Calculated properties

We ran rev-vdW-DF2 on SiH2I2 adsorbed on Si-terminated PtSi(011) (axes b < a < c) precovered with 4.4 PF3 per nm² (surface cell area 1.58 nm²) (remark: this method missed its lab check on clean surfaces; the layer has a lower arrangement that the search missed; the search may have missed a lower arrangement of the layer) and found that its Ead (negative = bound) is -0.50 eV. We ran r2SCAN+rVV10 on wurtzite GaN doped with 4.17% Fe on the cation sites (fully relaxed Ga46Fe2N48 supercell, one special quasi-random structure) (remark: not checked against measurements) and found that its low-frequency dielectric constant for E ⊥ c, clamped cell is 9.79 and its clamped static relative permittivity along the c axis is 10.82. When one Xe atom in amorphous SiBCN (hydrogen content 8 at.%, cell composition Si28B24N54C8H10) (bottleneck of one cell, d(center–nearest atom) = 1.73 Å in the unperturbed host, guest–host d_min = 2.35 Å for Xe···H) is calculated with rev-vdW-DF2 on r2SCAN+rVV10 geometries (remark: not checked against measurements; the glass is a bond-switching model; bonds of the glass change; what the saddle joins is unconfirmed; a structure isn't fully relaxed; the barrier is only a lower bound for its path; one of the path's saddles is unconfirmed, so the barrier may be too low; counted from a lower form of the glass), the overall diffusion barrier along the optimal minimum-energy path (MEP) through the glass, referenced to the lowest-energy site is 6.20 eV. We ran r2SCAN on HSE06 geometries on a Tc dopant on a Ga site in β-Ga₂O₃ (C2/m) (charge +2, spin 1, on the Ga site with 6 O at a mean 2.00 Å, about C1 symmetry, nucleus: Tc with 6 O at 1.84 to 2.05 Å, part of the defect and with the most spin) and found that its spin density integrated over the atom's Voronoi cell is 1.561 electrons. We ran RPBE//r2SCAN+rVV10 on the reaction Hf-N-H* + TiCl4 → Hf-N-TiCl3* + HCl (next cycle's ligand exchange; following N-H* + HfCl4 → N-HfCl3* + HCl and then N-HfCl3* + NH3 → N-HfCl2(NH2)* + HCl and then N-HfCl2(NH2)* + NH3 → N-HfCl(NH2)2* + HCl and then N-HfCl(NH2)2* + NH3 → N-Hf(NH2)3* + HCl; the grafted Hf is bonded to one N and two NH2 of the surface) on β-Si3N4(0001) with 6.0 NH2 and 6.0 NH per nm² (1.50 nm² cell) (remark: r2SCAN+rVV10 missed its lab check on barriers; a higher saddle may lie on the way; a lower path may exist; the saddle covers only a later part of the step; the saddle may be that of another motion) and found that its activation energy relative to the initial point of the path is 0.75 eV, its apparent barrier referenced to separated reactants is -0.03 eV and its effective energy barrier including the desorption step (largest climb from any state to any later state) is 0.80 eV. We ran transition-state theory on rev-vdW-DF2//r2SCAN+rVV10 on the reaction N2H4 → NHNH2* + H* (dissociative adsorption) on bare TiN(100) (1.16 nm² cell) (remark: r2SCAN+rVV10 missed its lab check on barriers; its electronic state is in doubt) and found that its log10(rate/s⁻¹) per free site from the gas at 1 Torr, 300 °C is 4.6, its log10(rate/s⁻¹) per free site from the gas at 1 Torr, 400 °C is 4.1, its log10 k_ads→TS (k in s⁻¹) at 100 °C is 4.7, its log10 k_ads→TS (k in s⁻¹) at 200 °C is 6.4, its log10 k_ads→TS (k in s⁻¹) at 300 °C is 7.4 and its log10 k_ads→TS (k in s⁻¹) at 400 °C is 8.2. We ran HSE06-D3(BJ)//r2SCAN+rVV10 on the ligand transfer F* + ZrCl4 → Cl* + ZrFCl3, which hands Cl to a top Li atom (originally bonded to 5 F) on LiF (100) (1.18 nm² surface cell) (remark: r2SCAN+rVV10 missed its lab check on barriers; a more strongly bound state lies off this path; no saddle was found) and found that its overall activation barrier including product desorption (maximum energy increase from any state to a subsequent one) is 1.27 eV. When gaseous Ge(OEt)2 (name: diethoxogermanium) is calculated with G0W0@ωB97X-D3(BJ)//ωB97X-D3(BJ), the binding energy of occupied level 13 counted down from the HOMO, degenerate levels counted once is 17.5 eV. When the IrO2(110)-supported Mo_6 cluster (bare support) (most favorable adsorption geometry found, cluster unreacted with the surface) is calculated with r2SCAN+rVV10 (remark: this method missed its lab check; a larger cell may hold a lower, longer shape; rests on an intact structure that is metastable against reacting with the surface; the thin slab distorts), the E/atom above the bulk metal is 0.71 eV, the Eb/n relative to isolated gas-phase atoms (positive = bound) is 5.27 eV, the dissociation energy into adsorbed 4-atom and 2-atom clusters is -0.84 eV and the dissociation energy into adsorbed 3-atom and 3-atom clusters is -0.85 eV. We ran DFT-PBEsol on the RuO2(110)-supported Sn_6 cluster (bare support) (lowest-energy 2D structure, lying flat) (remark: the slab's magnetism may be an artefact; the flat form isn't level) and found that its shortest Sn-Sn bond length in the cluster is 3.01 Å, its distance to the nearest surface O atom is 2.05 Å, its net Bader charge of the cluster is 3.73 e, its μ_spin(cluster), Hirshfeld is 0.0 μB and its cluster–support adhesion energy, E_adh (gas-phase cluster fixed in the adsorbed geometry as reference, positive for binding) is 10.06 eV. When the aqueous reaction H2O + SiF(OH)2(GeH3) → SiF(OH)3 + GeH4 (undissociated molecules at 1 mol/L in pure water, no explicit solvent) is calculated with ωB97M-V/C-PCM//B3LYP-D4 (remark: checked against only a few measurements), the ΔG at 25 °C is -115.2 kJ mol⁻¹. When a Ti vacancy (V_Ti) in antiferrodistortive SrTiO3 (total magnetic moment 1 μB for q = -1 and 0 μB for q = -2, metastable configuration at q = -1) is calculated with DFT (r2SCAN) (remark: one charge is never the lowest (negative U); one charge would lose its carrier to a band; depends on the cell's size; may include a distortion of the host itself; from an extrapolated curve; such barriers missed their lab check, and real ones can be far lower), the Marcus barrier for electron capture in charge state -1 is 0.33 eV, the ΔEb for hole capture, q = -2 (classical, from potential energy curves along the configuration coordinate) is 0.32 eV and the hole capture barrier from Marcus theory (initial charge state -2) is 0.35 eV.